amorphous InGaZnO4 of low density (5.53 g/cm³), O atom (bonded to 2 Ga and 1 Zn; 2.86 Å from the defect) at an O vacancy holding one H (charge +1; as H on metal; the missing O was bonded to 1 Ga and 2 Zn; nearest metals Ga at 1.7 Å, Zn at 1.8 Å, Zn at 2.4 Å, Zn at 3.3 Å and Zn at 3.4 Å) | r2SCAN (remark: such values missed their lab check; a learned potential made the glass) | ¹⁷O quadrupole coupling constant (C_Q) 5.50 MHz | quadrupolar asymmetry parameter ηQ 0.73